crystal; symmetry; functional; result
Zr2RuPtBi2; No. 122; DFT-r2SCAN; "mean onsite force constant of the zirconium atoms 162 N/m; mean onsite force constant of the ruthenium atoms 190 N/m; mean onsite force constant of the platinum atoms 162 N/m; mean onsite force constant of the bismuth atoms 172 N/m"
Ba3NiSb2O9; No. 194; r²SCAN+U; "mean onsite force constant of the barium atoms 93 N/m; mean onsite force constant of the nickel atoms 151 N/m; mean onsite force constant of the antimony atoms 614 N/m; mean onsite force constant of the oxygen atoms 182 N/m"
Na3BO3; P21/c; DFT-r2SCAN; "mean onsite force constant of the sodium atoms 67 N/m; mean onsite force constant of the boron atoms 601 N/m; mean onsite force constant of the oxygen atoms 281 N/m"
AgIn3As2S2; No. 115; r²SCAN+rVV10; "mean onsite force constant of the silver atoms 45 N/m; mean onsite force constant of the indium atoms 137 N/m; mean onsite force constant of the arsenic atoms 164 N/m; mean onsite force constant of the sulfur atoms 115 N/m"